- Al5IrFe4, (110)-cut slab, about 8 Å thick, with indium in place of the outermost aluminum: r²SCAN (remark: doubtful) vacuum work function 4.1 eV
- Sn2Nb (1 0 0) surface [I4/mmm], d_slab = 7.3 Å: r²SCAN vacuum work function 4.3 eV
- YZr2N3 [I4/mmm], (001) surface, 13.9 Å film: HSE (remark: doubtful) vacuum work function 2.1 eV
- GaPt2Mg4Ge, (11-20)-cut slab, roughly 11 angstroms thick, using the ordered phase's crystallographic axes, outermost magnesium atoms replaced by silver: HISS vacuum work function 4.7 eV
- Cu3Pt (1 1 1) surface [Pm-3m], d_slab = 4.2 Å: LDA vacuum work function 5.4 eV
- BiInO2 (10-10) surface [P63/mmc], d_slab = 11.6 Å: r²SCAN+D3(BJ) (remark: doubtful) vacuum work function 3.9 eV
- Zr2Ge, (100)-cut slab, about 10 Å thick, with scandium in place of the outermost zirconium: GGA-PBEsol vacuum work function 3.4 eV
- AlCu3Co (1 1 0) surface [I4mm], d_slab = 7.5 Å: HSE vacuum work function 4.5 eV
- GaCoFeCr (1 1 0) surface [F-43m], d_slab = 8.0 Å: HISS (remark: doubtful) vacuum work function 4.8 eV
- MnAsS4 [C2/m], 2D slab, number of layers: 1: LDA vacuum work function 5.9 eV
- NiIrScY (1 1 0) surface [F-43m], d_slab = 9.2 Å: r²SCAN vacuum work function 3.5 eV
- Y2NiZn [P4/mmm], (110) surface, 7.2 Å film: GGA-PBEsol vacuum work function 3.4 eV
- Sn2Ni3CuSb (0 1 0) surface [Cm], d_slab = 4.0 Å: BEEF-vdW vacuum work function 4.7 eV
- Zr6RuIn [R-3], (10-10) surface, 7.0 Å film: GGA-PBEsol vacuum work function 3.7 eV
- AlGaHf (1 0 0) surface [P4/nmm], d_slab = 9.6 Å: r²SCAN vacuum work function 4.2 eV
- CoTa5 (1 0 0) surface [Cmmm], d_slab = 9.1 Å: GGA-PBEsol vacuum work function 4.7 eV